Crystal & Space group & System & Method & Remark & Residual resistivity [μΩ cm] & Residual resistivity per defect concentration [μΩ cm per % of sites] \\
\hline
RuAl & Pm-3m, No. 221 & randomly located carbon interstitial defects (C_i), 2.8 defects per 100 lattice sites, static lattice, directionally averaged & LDA + Kubo-Greenwood on PBEsol geometries & not checked against measurements & 10.0 & 3.5 \\